Simulation summary

crystal & space group & case & method & remark & result \\
\hline
quartz (silicon(IV) oxide) & P3221, No. 154 & complex of an aluminum-for-silicon substitution and a tin-for-silicon substitution, charge +1, spin 1, about C1 symmetry, nucleus: O with 2 Si at 1.59 to 1.64 Å, 4.72 Å from the atom with the most spin & hybrid DFT (HSE06) & HSE06, which gave the structure, may spread the hole too far & a_iso(¹⁷O) -6.68 MHz; electron–nuclear dipolar coupling constant T for ¹⁷O (A∥ = A_iso + 2T) -7.78 MHz; ¹⁷O C_Q -4.71 MHz; asymmetry parameter of the electric-field-gradient (EFG) tensor 0.45; N↑ − N↓ in the atom's Voronoi cell 0.085 electrons; N_s↑ − N_s↓ in the atom's PAW sphere 0.002 electrons \\
nickel monosilicide & Pnma, No. 62 & I bound to the Ni vacancy, 5 Ni and 4 Si around I, one Si hop giving V_Si + Si_Ni, vacancy E_f included, I uptake from HI with H2 evolution, removed Ni relative to its elemental phase & r2SCAN+rVV10 on rescaled r2SCAN geometries & not checked against measurements & solution energy without ZPE correction 6.63 eV; energy of dissolution (r2SCAN ZPVE included) 6.65 eV \\
2H-MoS2 (P63/mmc) with F on 1% of the S sites (3.7×10²⁰ cm⁻³) & - & bulk layered crystal, periodic array of neutral dopants, at the undoped r2SCAN+rVV10 lattice, site symmetry m & r2SCAN+rVV10 & not checked against measurements; another form is close in energy, and other methods may prefer it & average bond length around F 2.311 Å; d_min(F–NN) 2.155 Å; longest first-neighbour distance around the fluorine atom 2.624 Å; deviation of the fluorine position from the ideal site 0.35 Å; M_tot per dopant 1 μB; average nearest-neighbor distance of the replaced atom in the undoped crystal 2.405 Å \\
orthorhombic diantimony triselenide & - & chlorine-for-selenium substitution, 4c Wyckoff site, 3 Sb neighbors, mean distance 2.76 Å & hybrid DFT (HSE06) & - & nearest-neighbour distance d_NN of Cl (neighbour: Sb), charge +1 2.73 Å; Cl dopant offset from the lattice site at q = +1 0.17 Å; nearest-neighbour distance d_NN of Cl (neighbour: Sb), charge -1 2.61 Å; Cl dopant offset from the lattice site at q = -1 0.18 Å \\
HfO2 in the polar orthorhombic Pca2_1 structure with Se substituted on 1.56% of the anion sites & - & mechanically free Hf32O63Se cell, single-domain switching by way of Pbcm, oxygen traversing the cation layers & DFT-LDA & not checked against measurements & polarization reversal barrier 142.4 meV per formula unit; total energy change on polarization reversal with the dopant configuration frozen 0.1 meV per formula unit; half of the polarisation reversal 2P_s along the c-axis 64.3 μC cm⁻² \\
O vacancy decorated with 2 F atoms in the interfacial region of HfSiO4 on Si(001) & - & a-HfSiO4, 0.4 Å from interface 1 = upper Si(001) surface in contact with HfSiO4 & hybrid DFT (HSE06) & one site in one model; not checked against measurements & passivation energy gain relative to 2 free F atoms (positive = bound), for charge 0 both with and without the added atoms 10.10 eV; binding energy relative to 2 free F atoms (positive if bound), Fermi level at the VBM of Si 10.10 eV; energy gained on binding 2 isolated fluorine atoms, Fermi level at mid-gap of Si 10.10 eV; energy released on binding 2 free F atoms, E_F = E_CBM of Si 10.10 eV \\
4H-SiC & P63mc & Al on Si's site next to B on C's site, 4H polytype, charge -1, spin 1/2, on the hexagonal site of Si and the quasi-cubic site of C, about Cs symmetry, nucleus: Al with 3 C at 1.96 Å and 1 B at 2.12 Å, part of the defect, 2.12 Å from the atom with the most spin & r2SCAN on HSE06 geometries & - & ²⁷Al quadrupolar coupling constant 10.1 MHz; N↑ − N↓ in the atom's Voronoi cell 0.142 electrons \\
bare monoclinic ZrO2(001) & - & etch step PF3(g) → F (on 2 Zr) + PF2 (on 1 O and 1 Zr), with the surface's Zr-O parted (PF3 breaking its P-F bond), 1.07 nm² cell & r2SCAN+rVV10 & not checked against measurements; the surface is metastable, as it has a lower form & reaction barrier with respect to the adsorbed reactant 0.04 eV; energy of the transition state relative to the isolated reactants -0.78 eV; E_a,rev 2.38 eV; overall barrier (largest rise from any state to a later one) 0.04 eV \\
the aqueous oxidation of the Si-Si bond of SiF3-SiH2OH (a cluster model of silicon) by HO2⁻ & - & 3 further explicit waters, etchant at 1 mol/L, multistep oxidation & ωB97M-V/SMD//B3LYP-D4 & this method missed its lab check & electronic energy of the reactant complex relative to the isolated reactants -83.0 kJ/mol; ΔE_elec of TS1 (Si–O formation, 3 H transfers) vs. separated reactants -64.1 kJ/mol; ΔE_el(separated reactants → intermediate adduct) -129.4 kJ/mol; electronic energy of the second transition state relative to the separated reactants (Si-O forms, Si-Si breaks, O-O breaks and 3 H transfers) -92.8 kJ/mol; electronic energy of the product complex relative to the isolated reactants -727.9 kJ/mol \\
thermal ALD of Ir on Ir(111) from Ir(CH2CHCH2)(CO)3, then CH3CH2OH & - & doses: 10 Pa for 2 s then 100 Pa for 10 s, with 5 s purges & a mean-field microkinetic model on RPBE//rev-vdW-DF2 (worse than guessing on published processes) & this model missed its lab check; the model has no sink for the precursor's carbon, so any that stays limits growth; unlimited, CVD-like growth from an endless supply of gas, with solid C favoured & net growth per cycle (GPC) of Ir at 200 °C 1.5 atoms/nm²; net growth per cycle (GPC) of Ir at 300 °C 41 atoms/nm²; net growth per cycle (GPC) of Ir at 400 °C 1900 atoms/nm² \\
monoclinic hafnium(IV) oxide & P21/c, No. 14 & complex of a strontium-for-hafnium substitution and a vacancy on the oxygen sublattice, O site with Hf coordination number 3 and average bond distance 2.08 Å, supercell moment 1 μB for charge +1, 0 μB for charge 0 & DFT (r2SCAN) & one charge is never the lowest (negative U); one charge would lose its carrier to a band; from an extrapolated curve; such barriers missed their lab check, and real ones can be far lower & electron capture barrier E_b (classical, CCD, initial charge state q = +1) 1.81 eV \\
one F atom replacing one O atom in amorphous In-Ga-Zn oxide (In:Ga:Zn atomic ratio 5:1:6) & - & O site, original bond lengths 1.87 Å (Ga) and 2.02, 2.10, 2.14 Å (Zn), Fermi energy at the CBM, relative to ½F2 and ½O2 & DD-PBE0 & a learned potential made the glass; not checked against measurements; one site in one model; may include the glass's own relaxation; includes a lasting rearrangement of the glass & formation energy at charge +1 -1.28 eV \\
wurtzite zinc monoxide & P63mc, No. 186 & platinum-for-zinc substitution, defect charge -1, spin moment 1 μ_B, off-site Pt configuration, n_def = 1×10²⁰ cm⁻³, scattering by free carriers excluded & r2SCAN + T-matrix and Boltzmann transport & this method missed its lab check on dopants that give free carriers; the defect's scattering is probably a little low; leaves out scattering by the defect's spin or reorientation; the longest shear waves are probably too slow & mean phonon-defect scattering rate at 0.5 THz (force-constant perturbation only) 0.23 ns⁻¹; mean phonon-defect scattering rate at 1 THz (force-constant perturbation only) 10 ns⁻¹ \\
amorphous In-Ga-Zn-O (In:Ga:Zn = 3:2:1) & - & O atom (bonded to 1 In, 1 Ga and 2 Zn; 2.70 Å from the defect) at an O vacancy (charge +2; the missing O was bonded to 1 In, 2 Ga and 1 Zn; nearest metals In at 2.3 Å, Ga at 2.3 Å, Ga at 2.4 Å, Zn at 2.9 Å and Ga at 3.0 Å) & DFT (r2SCAN) & such values missed their lab check; a learned potential made the glass & nuclear quadrupole coupling constant C_Q of ¹⁷O 2.67 MHz; EFG tensor asymmetry 0.54 \\
(0001)-oriented hexagonal La2O3 with a hydroxylated surface (OH coverage: 10.0 nm⁻²) & - & band of the Mo-O stretch of O bonded to La and Mo (one mode per cell) at the reacting site after the step O-H* + MoO2Cl2 → O-MoO2Cl* + HCl, computational cell 1.2 nm² in area & DFT (PBEsol) & not checked against measurements; one of several forms of this termination; the product may have lower forms & infrared band strength per cell for out-of-plane polarisation 16 km/mol \\
zinc-blende InP & F-43m & Pt on In's site, charge +1, spin 1, about Cs symmetry, nucleus: P with 1 Pt at 2.32 Å and 3 In at 2.61 to 2.64 Å, 2.32 Å from the atom with the most spin & DD-PBE0 on HSE06 geometries & the ground state is unsure & N↑ − N↓ in the atom's Voronoi cell 0.104 electrons \\
amorphous In-Ga-Zn oxide (In:Ga:Zn = 4:1:1) & - & O atom (bonded to 2 In and 1 Ga; 3.20 Å from the defect) at interstitial H (charge -1; as a hydroxyl; nearest metals Ga at 2.4 Å, In at 2.7 Å, In at 2.7 Å, In at 2.9 Å and In at 3.1 Å) & DFT (r2SCAN) & not checked against measurements; a learned potential made the glass; metals trap two of the electrons, and in HSE06 such forms are almost never as stable as charge +1; includes a lasting rearrangement of the glass; without the cell's charged background, about 0.2 eV higher per unit of positive charge; with the core hole its sign may differ & initial-state oxygen 1s core-electron binding energy minus its mean value in the film without defects 0.48 eV; initial-state O 1s core-level binding energy shift relative to the same atom in the defect-free structure 0.16 eV \\
columbium carbide & Fm-3m, No. 225 & vacancy-mediated rhodium diffusion, substitutional on the C site, paired with V_C & RPBE on r2SCAN geometries & not checked against measurements; the ideal crystal is unstable in this method & solute–vacancy binding enthalpy at 0 K (positive when the pair is bound) 0.02 eV \\
reaction Hf(CH3O)(MeCp)2* → Hf(CH3O)(MeCp)* + (MeCp)* on Si-terminated HfSi(210) (axes b < c < a) & - & - & optB88-vdW//rev-vdW-DF2 & this method puts whole depositions too far uphill & energy of reaction with all species adsorbed separately -0.26 eV \\
amorphous In-Ga-Zn oxide (In:Ga:Zn = 5:1:3) & - & O atom (neighbours Zn at 1.89 Å (which has 4 O), Zn at 2.01 Å (4 O), Zn at 2.02 Å (4 O), In at 2.31 Å (5 O); 3.3 Å from the defect) at an O vacancy (charge +2; the missing O was bonded to 2 In and 2 Zn; nearest metals In at 2.1 Å, Zn at 2.4 Å, In at 2.5 Å, Zn at 2.7 Å and Zn at 2.9 Å) & DFT (r2SCAN) & such values missed their lab check; a learned potential made the glass; includes a lasting rearrangement of the glass & nuclear quadrupole coupling constant C_Q of ¹⁷O 4.26 MHz; EFG tensor asymmetry 0.64 \\
freestanding (111)-oriented monoclinic Hf0.5Zr0.5O2 (P21/c) thin film with a thickness of 6 cation layers & - & Hf and Zr in alternate planes, bare, doped with 1 Ti for Hf per 49 Å² cell, dopants in the middle layers & r2SCAN+rVV10 & not checked against measurements & energy to dissolve rutile TiO2 in the host and precipitate monoclinic HfO2 0.314 eV per Ti; vacuum-level step change abs(ΔE_vac(doped) − ΔE_vac(undoped)) 0.21 eV \\
h-boron nitride & P63/mmc, No. 194 & beryllium-for-boron substitution, at the measured lattice, charge 0, spin 1/2, about C2v symmetry, nucleus: B with 3 N at 1.41 to 1.47 Å, 3.95 Å from the atom with the most spin, mean of 2 alike & r2SCAN on HSE06 geometries & in a test radical the isotropic part was over 25% off the all-electron value & ¹¹B Fermi contact term A_iso -6.23 MHz; ¹¹B anisotropic hyperfine constant b (A∥ = a + 2b) -0.84 MHz \\
reaction SiBr2I2* → SiBr2I* + I* on Si-terminated ZrSi2(021) (axes c < a < b) & - & - & harmonic transition-state theory on RPBE//rev-vdW-DF2 & - & log10 of the reverse rate constant in s⁻¹ at 300 °C, per site at unit coverages 1.6; log₁₀ of the surface reaction probability per collision from the gas phase at 300 °C -6.7 \\
amorphous In-Ga-Zn-O (In:Ga:Zn = 10:1:1) & - & O atom (bonded to 4 In; 2.94 Å from the defect) at an O vacancy (charge 0; the missing O was bonded to 4 In; nearest metals In at 1.7 Å, In at 2.0 Å, In at 2.5 Å, In at 2.9 Å and Zn at 3.7 Å) & LAK on r2SCAN geometries & such values missed their lab check; a learned potential made the glass & nuclear quadrupole coupling constant C_Q of ¹⁷O -1.94 MHz \\
bare AlN(10-10) & - & O atom (in C4H10AlO; bonded to C and Al, and to Al of the surface) of reacted AlMe2(OiPr) (split into C4H10AlO (on Al and N) and CH3 (on Al)), coverage 0.59 per nm² & PBEsol ΔSCF on r2SCAN+rVV10 geometries & not checked against measurements; other products may be lower & O 1s core-level shift (CLS) referenced to the O with bonded neighbors C and Al in the free Me2Al(OiPr) molecule 0.40 eV \\
amorphous Ga-Zn oxide (Ga:Zn = 5:1) & - & H atom (neighbours Ga at 1.54 Å (which has 4 O); nearest O at 2.40 and 2.72 Å) at an O vacancy holding one H (charge -1; as H on metal; the missing O was bonded to 3 Ga; nearest metals Ga at 1.6 Å, Ga at 1.7 Å, Ga at 2.1 Å, Ga at 3.2 Å and Ga at 3.6 Å) & DFT (r2SCAN) & such values missed their lab check, which had only other elements; a learned potential made the glass; metals trap two of the electrons & ²H quadrupole coupling constant C_Q 0.078 MHz; EFG tensor asymmetry 0.08 \\
HfSiO4 & I41/amd & Bi on Hf's site, charge 0, spin 1/2, about D2d symmetry, nucleus: Hf with 8 O at 2.09 to 2.26 Å, 6.6 Å from the atom with the most spin, mean of 4 alike & DD-PBE0 on HSE06 geometries & - & N↑ − N↓ in the atom's Voronoi cell 0.001 electrons \\
the reaction CH* → C* + H* on Rh(211) precovered with 5.6 C per nm² & - & 1.07 nm² cell & harmonic transition-state theory on RPBE//rev-vdW-DF2 & the layer rearranges into a lower form than its reference; the layer has a lower arrangement that the search missed; the surface itself rearranges; counts from the reactant's rearranged layer & 200 °C forward rate constant, log10(k/s⁻¹) 1.6; 300 °C forward rate constant, log10(k/s⁻¹) 3.6; 400 °C forward rate constant, log10(k/s⁻¹) 5.1; log10 of the reverse rate constant in s⁻¹ at 300 °C, per site at unit coverages 7.5 \\
SiI2N(CH3)2* → SiIN(CH3)2* + I* on the Mo/Si-terminated (110) surface of tetragonal MoSi2 & - & - & harmonic transition-state theory on rev-vdW-DF2 & this method missed its lab check on barriers; an adsorbate has partly split; no saddle was found on the path & 200 °C forward rate constant, log10(k/s⁻¹) 12.5; 300 °C forward rate constant, log10(k/s⁻¹) 12.6; 400 °C forward rate constant, log10(k/s⁻¹) 12.5; log10 of the reverse rate constant in s⁻¹ at 300 °C, per site at unit coverages 13.1 \\
Cu3Al & Pmmn, No. 59 & isolated 0.64 nm thick (010) slab, 5-layer slab with symmetric mixed Al/Cu termination, a shorter than b, T = 300 K, transport along [100] & PBEsol on rescaled r2SCAN geometries & not checked against measurements & ballistic electrical conductance per unit transverse length 9.47 G₀/nm; Sharvin conductance per unit cross section G_Sh/A 1.14 ×10¹⁵ S/m²; specific ballistic conductance (G/A) divided by its bulk value 1.08; electrical conductivity normalized to the bulk value for the same constant relaxation time 0.906 \\
one Re atom on free-standing monolayer 1H-WS2 with O in place of one S of the upper face & - & - & HSE06+rVV10 on r2SCAN+rVV10 geometries & not checked against measurements; a trap on the path costs more to leave; from below, a trap on the path costs more to leave; assumes that the spin changes freely & energy barrier for penetration through the sheet from above, measured from the landing site 2.05 eV; E_b(bottom→top) through the sheet, referenced to the landing site 1.82 eV \\
(110) surface of tantalum carrying 0.8 Cl per nm² on the terrace & - & etch step *TaOCl + *Cl → TaOCl2(g) (the Ta is an adatom, and takes Cl from the terrace), periodic surface cell, 1.23 nm² in area & transition-state theory on rev-vdW-DF2//r2SCAN+rVV10 & not checked against measurements; a higher saddle may lie on the way; the products lie above the transition state & log10(k/s⁻¹) for barrier crossing at 25 °C -0.6; log10(k/s⁻¹) for barrier crossing at 250 °C 5.1; log10(k/s⁻¹) for barrier crossing at 600 °C 8.1 \\